We ran HSE06-D3(BJ)//r²SCAN+rVV10 with a CCSD(T) cluster correction on the etch step (*N)SiF3 + HF(g) + HF(g) → *NH + HF(g) + SiF4(g) (HF breaking the last Si-N back bond, with a second HF as the proton's relay; once the site has reacted with 2 HF; the site also has a dative bond to *NH2) on amorphous Si3N4 with 4.3 NH2 and 4.3 NH per nm² (at the Si that starts bonded to F at 1.61, F at 1.61, F at 1.63, N at 1.73 and N at 2.15 Å, whose 1.73 Å bond breaks, 1.16 nm² cell) (remark: not checked against measurements; one patch of a glass that a learned potential made; one site of one small amorphous model; the surface is metastable, as it has a lower form) and found that its pre-reaction coadsorption energy of the two molecules (negative values indicate binding) is -1.34 eV.
We ran HSE06-D3(BJ)//r²SCAN+rVV10 with a ωB97M-V cluster correction on the etch step (*Ge)(*GeH)(*Si)Si(OH) + H2O(g) + H2O(g) → (*Ge)(*Si)Si(OH)2 + *GeH2 + H2O(g) (H2O breaking the Si-Ge dimer bond, with a second H2O as the proton's relay) on Si0.5Ge0.5(100)(2×1) with two H per dimer (one on each atom) (Si site, nearest neighbors before the step: O 1.66 Å, Si 2.36 Å, Ge 2.40 Å, Ge 2.46 Å, bond broken: 2.46 Å, cell area: 1.22 nm²) (remark: not checked against measurements; one random arrangement of the alloy) and found that its pre-reaction coadsorption energy of the two molecules (negative values indicate binding) is -0.83 eV, its ΔE_rxn with reactants and products at infinite separation is -1.10 eV, its energy of the adsorbed products relative to the separated reactants is -1.30 eV and its desorption energy of the gas-phase product is 0.20 eV.
When the etch step (*O)3Si(OCH3) + HF(g) + HF(g) → (*O)2SiF(OCH3) + *OH + HF(g) (HF breaking the Si-O back bond, with a second HF as the proton's relay) on low-cristobalite SiO2(101) with 4.9 OCH3 per square nanometre (in-plane cell area of 1.63 nm²) is calculated with HSE06-D3(BJ)//r²SCAN+rVV10 with a ωB97M-V cluster correction (remark: not checked against measurements), the pre-reaction coadsorption energy of the two molecules (negative values indicate binding) is -0.86 eV, the ΔE_rxn with reactants and products at infinite separation is 0.46 eV and the energy of the adsorbed products relative to the separated reactants is 0.10 eV.
When the etch step *ZnF2 + *O + HF(g) + H2O(g) → *ZnF2-F + *O-H + H2O(g), where F is shared with Zn and Zn (HF splitting its H-F bond over ZnF2 and O, with H2O as the proton's relay) on fluorinated wurtzite ZnO(0001), with 5.6 bridging F per nm² (cell area 1.08 nm²) is calculated with HSE06-D3(BJ)//r²SCAN+rVV10 (remark: not checked against measurements; the polar slab has an unscreened field), the ΔEco-ads of the two molecules prior to reaction (negative means binding) is -2.03 eV and the most favorable ΔEr among the sites examined, with reactants and products both at infinite separation is -0.83 eV.
When the etch step (*Ge)2(*GeH)Ge(SH) + HF(g) + HF(g) → (*Ge)(*GeH)GeF(SH) + *GeH + HF(g) (HF breaking the Ge-Ge back bond, with a second HF as the proton's relay) on Ge(100) 2×1 with each dimer SH-capped on one atom and H-capped on the other, the SH-capped atoms all on the same side of the row (site atom Ge initially bonded to S (2.26 Å) and three Ge (2.45, 2.46, 2.50 Å), 1.28 nm² supercell) is calculated with rev-vdW-DF2//r²SCAN+rVV10 (remark: not checked against measurements), the ΔEco-ads of the two molecules prior to reaction (negative means binding) is -0.90 eV, the ΔE (separated reactants → separated products) is 0.49 eV, the most favorable ΔEr among the sites examined, with reactants and products both at infinite separation is 0.23 eV and the reaction energy before product desorption, relative to the separated reactants is 0.04 eV.
We ran r²SCAN+rVV10 on the etch step (*NH)(*O)SiF2 + HF(g) + HF(g) → (*NH)SiF3 + *OH + HF(g) (HF breaking the Si-O back bond, with a second HF as the proton's relay; once the site has reacted with 1 HF) on amorphous Si2N2O surface with 1.7 NH2/nm², 3.4 OH/nm² and 3.4 NH/nm² (at the Si coordinated before reaction to two F (1.58, 1.60 Å), one O (1.62 Å) and one N (1.68 Å), the 1.62 Å bond breaking, 1.18 nm² cell) (remark: not checked against measurements; a proton is already shared or passed in the adsorbed state; one patch of a glass that a learned potential made; one site of one small amorphous model; the surface is metastable, as it has a lower form) and found that its pre-reaction coadsorption energy of the two molecules (negative values indicate binding) is -1.75 eV.
When the etch step *Al + *OH + HCl(g) + H2O(g) → *Al-Cl + H2O(g) + H2O(g) (HCl turning OH into H2O, with H2O as the proton's relay) on AlN(10-10) with coadsorbed OH (one on each surface Al) and H (one on each surface N) (in-plane cell area of 0.93 nm²) is calculated with HSE06-D3(BJ)//r²SCAN+rVV10 (remark: not checked against measurements; the surface is metastable, as it has a lower form), the pre-reaction coadsorption energy of the two molecules (negative values indicate binding) is -1.00 eV, the ΔE_rxn with reactants and products at infinite separation is -0.29 eV, the energy of the adsorbed products relative to the separated reactants is -1.28 eV and the desorption energy E_des of both gas-phase products is 0.98 eV.